First-principles data

(101̄2)-oriented trigonal InAlTeO₆ surface (P3̄1c)
functional: r²SCAN+rVV10
remark: about 1.0 eV less on a face of like energy
semilocal ionisation energy: 8.37 eV
semilocal electron affinity: 5.50 eV

(110)-oriented orthorhombic Bi₂O₃ surface (Pbcn)
functional: r2SCAN
surface energy: 0.23 J/m²

tetragonal LaPaO₄ (P4/mmm)
functional: r2SCAN
density: 8.56 g/cm³
energy above competing phases: 40 meV/atom
cohesive energy: 7.53 eV/atom

Rh3In5GaTe (Fmm2), (010) surface
functional: r2SCAN
surface energy: 0.99 J/m²